Calculated properties

MoO2 in Fm-3m was studied in HISS, where its highest spin moment of any atom equals 1.472 μB.